Calculated properties

ωB97M-V//ωB97X-D3(BJ) gives gaseous SeMe(tBu) (name: (tert-butyl)(methyl)selenium) (remark: the ion is at best metastable) a Se 4p contribution to the orbital occupied by the extra electron in the fragmented anion of 92 % and a r$_{rms}$ of the excess-electron orbital (fragmented anion) of 1.7 Å.